Simulation summary

With transition-state theory on HSE06-D3(BJ)//r²SCAN+rVV10, we obtain for the reaction Hf(MeCp)2Me(OMe) → Hf(MeCp)2(OMe)* + Me* (opening one of the surface's Si-O bonds; Hf(MeCp)2Me(OMe) = methoxo(methyl)bis(methylcyclopentadienyl)hafnium) on dried a-SiO2 with strained, exposed Si sites and 1.4 free OH/nm² (1.45 nm² cell, gas at 10 Pa) (remark: r2SCAN+rVV10 missed its lab check on sticking probabilities; a higher saddle may lie on the way; one patch of a glass that a learned potential made; the slab has a lower form) an Arrhenius activation energy at 250 °C, relative to the adsorbed state of 0.84 eV, a lg(k/s⁻¹) for the reaction starting from the adsorbed state, 250 °C of 4.8, a log10 of the backward rate constant (s⁻¹) at 250 °C of -10.1 and a log10 of the fraction of impinging molecules that react at 250 °C of 0.0. Calculations on HfCl4 adsorbed on a full inhibitor layer of (dimethylamino)trimethylsilane (bound by SiMe3(NMe2) → SiC3H9* + C2H6N*; 1.1 per nm²) on molybdenum (110) surface with an ordered (2×1) oxygen adlayer in three-fold hollows at half-monolayer coverage (1.82 nm² cell) with r²SCAN+rVV10 yield a d_min(Cl_molecule–Mo_surface) of 2.59 Å, a d_min(Hf_molecule–O_surface) of 2.05 Å, a precursor Hf height relative to the top of the undisturbed layer (highest heavy atom) of -0.5 Å and a Bader net charge of the adsorbate of -0.05 e. Calculations on the reaction [C3H7O]* + Hf(NMe2)4 → NMe2* + [C3H7O]Hf(NMe2)3 (Hf(NMe2)4 = tetrakis(dimethylamido)hafnium) at a full inhibitor layer of isopropanol (bound by iPrOH + OH* → C3H7O* + H2O; 5.0 per nm²), less one molecule per cell, on amorphous HfO2 surface with an OH density of 6.7 nm⁻² (1.19 nm² cell) with r²SCAN+rVV10 (remark: an unconfirmed saddle; one patch of a glass that a learned potential made) yield a Bader atomic charge of the O atom taking part in the reaction, at the transition state of -1.24 e and a Bader atomic charge of the N atom taking part in the reaction, at the transition state of -1.25 e. Calculations on the reaction Hf(MeCp)2Me2 → C14H19Hf* + H* (by C-H scission; Hf(MeCp)2Me2 = dimethylbis(methylcyclopentadienyl)hafnium) at a full inhibitor layer of butanethiol (bound by BuSH → C4H9S* + ½ H2; 6.1 per nm²), less one molecule per cell, on W (110), bare (1.48 nm² cell) with r²SCAN+rVV10 (remark: not checked against measurements; a product has no bond to the surface, and might desorb; the reference layer relaxed to a lower form) yield a reaction energy to the adsorbed products, relative to the separated reactants of 0.49 eV.